Calculated properties

## intermetallic ZrCoPdAl [F-43m]
r²SCAN results
interband contribution to ε<sub>2</sub> at 0.5 eV: 14
interband contribution to ε<sub>2</sub> at 0.75 eV: 33
interband contribution to ε<sub>2</sub> at 1 eV: 27
interband contribution to ε<sub>2</sub> at 1.25 eV: 19
interband contribution to ε<sub>2</sub> at 1.5 eV: 19
interband contribution to ε<sub>2</sub> at 2 eV: 17

## intermetallic TiCuZn<sub>2</sub> [F-43m]
r²SCAN results
interband contribution to ε<sub>2</sub> at 0.5 eV: 5.7
interband contribution to ε<sub>2</sub> at 0.75 eV: 14
interband contribution to ε<sub>2</sub> at 1 eV: 21
interband contribution to ε<sub>2</sub> at 1.25 eV: 23
interband contribution to ε<sub>2</sub> at 1.5 eV: 24
interband contribution to ε<sub>2</sub> at 2 eV: 13

## AuZn [I41/amd]
r²SCAN results
interband contribution to ε<sub>2</sub> at 0.5 eV: 13
interband contribution to ε<sub>2</sub> at 0.75 eV: 31
interband contribution to ε<sub>2</sub> at 1 eV: 21
interband contribution to ε<sub>2</sub> at 1.25 eV: 31
interband contribution to ε<sub>2</sub> at 1.5 eV: 34
interband contribution to ε<sub>2</sub> at 2 eV: 23

## intermetallic Y<sub>2</sub>Pd<sub>5</sub>Pt<sub>5</sub> [Pmmm]
r²SCAN results
interband contribution to ε<sub>2</sub> at 3 eV: 12
interband contribution to ε<sub>2</sub> at 5 eV: 6.2